Formula & Symmetry & Theory & Remark & Result \\
\hline
intermetallic Fe$_{3}$Co$_{5}$Pt & Imm2 & DFT-PBEsol & - & D$_{calc}$ 10.75 g/cm^3; ⟨d$_{NN}$⟩ 2.453 angstrom; unit-cell edge length a 3.528 angstrom; cell length b 7.583 angstrom; cell length c 7.593 angstrom; avg. distance from Co to its 12 NNs 2.510 angstrom \\
ReMnCr$_{2}$Sc$_{4}$C$_{2}$Si$_{4}$ & P1 & DFT-PBEsol & - & D$_{calc}$ 5.544 g/cm^3; ⟨d$_{NN}$⟩ 2.135 angstrom; unit-cell edge length a 5.455 angstrom; cell length b 5.878 angstrom; cell length c 7.060 angstrom; average distance from Mn to the nearest atom 1.827 angstrom \\
Sn$_{2}$Cd$_{6}$S$_{4}$Te$_{3}$Se & Fmm2 & DFT-r2SCAN & - & D$_{calc}$ 6.348 g/cm^3; ⟨d$_{NN}$⟩ 2.790 angstrom; unit-cell edge length a 8.213 angstrom; cell length b 11.59 angstrom; cell length c 16.52 angstrom; avg. distance from Se to its 6 NNs 2.939 angstrom \\
LuClBr2 & C2/m & r2SCAN+D3(BJ) & - & D$_{calc}$ 4.801 g/cm^3; ⟨d$_{NN}$⟩ 2.667 angstrom; unit-cell edge length a 6.935 angstrom; cell length b 11.66 angstrom; cell length c 6.715 angstrom; lattice parameter β (conventional cell) 109.5 degrees \\
Ga$_{2}$ScAlO$_{6}$ (gallium scandium aluminum oxide) & R3 & DFT-r2SCAN & - & D$_{calc}$ 5.146 g/cm^3; ⟨d$_{NN}$⟩ 1.926 angstrom; unit-cell edge length a 5.023 angstrom; cell length c 13.62 angstrom; avg. distance from Al to its 6 NNs 1.925 angstrom; avg. distance from Sc to its 6 NNs 2.113 angstrom \\
ZnSnO$_{3}$ (zinc tin oxide) & C2 & DFT-HSE06 & - & D$_{calc}$ 4.586 g/cm^3; ⟨d$_{NN}$⟩ 1.961 angstrom; avg. distance from Sn to its 4 NNs 1.947 angstrom \\
MgLi2SiSe3S & Cm & DFT-PBEsol & - & D$_{calc}$ 3.135 g/cm^3; ⟨d$_{NN}$⟩ 2.302 angstrom; unit-cell edge length a 7.862 angstrom; cell length b 7.959 angstrom; cell length c 6.862 angstrom; lattice parameter β (conventional cell) 124.2 degrees \\
MnSiGe & Fmm2 & DFT-PBEsol & - & D$_{calc}$ 6.926 g/cm^3; ⟨d$_{NN}$⟩ 2.460 angstrom; avg. distance from Si to its 10 NNs 2.549 angstrom; avg. distance from Ge to its 10 NNs 2.557 angstrom \\
Sr$_{4}$Ba$_{2}$N$_{3}$H$_{3}$ & C2/m & DFT-HSE06 & - & D$_{calc}$ 4.477 g/cm^3; ⟨d$_{NN}$⟩ 2.625 angstrom; unit-cell edge length a 6.546 angstrom; cell length b 11.38 angstrom; cell length c 6.672 angstrom; lattice parameter β (conventional cell) 91.08 degrees \\
TaNb$_{3}$S$_{10}$ (tantalum niobium sulfide) & P1 & DFT-r2SCAN & - & D$_{calc}$ 4.110 g/cm^3; ⟨d$_{NN}$⟩ 2.282 angstrom; unit-cell edge length a 6.317 angstrom; cell length b 6.856 angstrom; cell length c 8.222 angstrom; avg. distance from Ta to its 6 NNs 2.507 angstrom \\
cubic AlBaBiO$_6$Pb & F-43m & DFT-HSE06 & - & D$_{calc}$ 8.651 g/cm^3; ⟨d$_{NN}$⟩ 2.133 angstrom; unit-cell edge length a 8.038 angstrom; avg. distance from Ba to its 12 NNs 2.843 angstrom; avg. distance from Pb to its 12 NNs 2.843 angstrom \\
SnPtS4 & P2/m & r2SCAN+D3(BJ) & - & D$_{calc}$ 5.877 g/cm^3; ⟨d$_{NN}$⟩ 2.422 angstrom; avg. distance from Sn to its 6 NNs 2.555 angstrom; avg. distance from Pt to its 6 NNs 2.399 angstrom \\
CsCdBrCl2 & P4/mmm & DFT-r2SCAN & - & D$_{calc}$ 4.277 g/cm^3; ⟨d$_{NN}$⟩ 2.882 angstrom; avg. distance from Cl to its 2 NNs 2.639 angstrom; avg. distance from Br to its 2 NNs 2.760 angstrom \\
intermetallic Ca$_{2}$Au$_{10}$AlGa & P-4m2 & DFT-r2SCAN & - & D$_{calc}$ 13.37 g/cm^3; ⟨d$_{NN}$⟩ 2.784 angstrom; unit-cell edge length a 7.105 angstrom; cell length c 5.282 angstrom; avg. distance from Ga to its 10 NNs 2.849 angstrom; avg. distance from Al to its 10 NNs 2.825 angstrom \\
Cd$_{2}$SeS & P-4m2 & DFT-PBEsol & - & D$_{calc}$ 5.266 g/cm^3; ⟨d$_{NN}$⟩ 2.561 angstrom; avg. distance from S to its 4 NNs 2.540 angstrom; avg. distance from Se to its 4 NNs 2.624 angstrom \\
monoclinic AgCuGa$_2$Se$_2$Te$_2$ & C2 & DFT-HSE06 & - & D$_{calc}$ 5.698 g/cm^3; ⟨d$_{NN}$⟩ 2.521 angstrom; unit-cell edge length a 8.493 angstrom; cell length b 11.62 angstrom; cell length c 5.972 angstrom; lattice parameter β (conventional cell) 134.3 degrees \\
PbIn$_{2}$HgI$_{3}$Cl & Cm & DFT-r2SCAN & - & D$_{calc}$ 6.018 g/cm^3; ⟨d$_{NN}$⟩ 3.171 angstrom; unit-cell edge length a 13.40 angstrom; cell length b 4.570 angstrom; cell length c 10.14 angstrom; lattice parameter β (conventional cell) 110.5 degrees \\
TiAlIr2Co8 & P-4m2 & DFT-r2SCAN & doubtful & D$_{calc}$ 10.67 g/cm^3; ⟨d$_{NN}$⟩ 2.452 angstrom; avg. distance from Ti to its 16 NNs 2.775 angstrom; avg. distance from Al to its 16 NNs 2.769 angstrom \\
Sr$_{2}$K$_{2}$STe$_{2}$ & Immm & DFT-r2SCAN & - & D$_{calc}$ 3.477 g/cm^3; ⟨d$_{NN}$⟩ 3.036 angstrom; unit-cell edge length a 4.902 angstrom; cell length b 7.089 angstrom; cell length c 14.86 angstrom; avg. distance from K to its 2 NNs 3.139 angstrom \\
Hf$_{4}$NbMoC$_{6}$ (hafnium niobium molybdenum carbide) & Amm2 & DFT-r2SCAN & - & D$_{calc}$ 11.41 g/cm^3; ⟨d$_{NN}$⟩ 2.247 angstrom; unit-cell edge length a 5.311 angstrom; cell length b 9.614 angstrom; cell length c 5.556 angstrom; avg. distance from C to its 6 NNs 2.279 angstrom \\
intermetallic MoIr$_{6}$Ga & P4/mmm & DFT-r2SCAN & - & D$_{calc}$ 19.15 g/cm^3; ⟨d$_{NN}$⟩ 2.702 angstrom; unit-cell edge length a 5.455 angstrom; cell length c 3.843 angstrom; avg. distance from Ir to its 12 NNs 2.724 angstrom \\
monoclinic C$_2$MoN$_4$RuTa$_4$ & Cm & DFT-r2SCAN & - & D$_{calc}$ 12.00 g/cm^3; ⟨d$_{NN}$⟩ 2.045 angstrom; unit-cell edge length a 10.23 angstrom; cell length b 5.813 angstrom; cell length c 5.380 angstrom; lattice parameter β (conventional cell) 120.0 degrees \\
LiCuAg2ZrSe4 & P-42m & DFT-HSE06 & - & D$_{calc}$ 5.106 g/cm^3; ⟨d$_{NN}$⟩ 2.556 angstrom; unit-cell edge length a 6.186 angstrom; cell length c 5.893 angstrom; avg. distance from Ag to its 4 NNs 2.679 angstrom; avg. distance from Cu to its 4 NNs 2.472 angstrom \\
HfV$_{3}$Co$_{4}$Si$_{4}$ (hafnium vanadium cobalt silicide) & Pm & DFT-r2SCAN & - & D$_{calc}$ 7.597 g/cm^3; ⟨d$_{NN}$⟩ 2.336 angstrom; unit-cell edge length a 6.043 angstrom; cell length b 3.593 angstrom; cell length c 6.841 angstrom; lattice parameter β (conventional cell) 90.69 degrees \\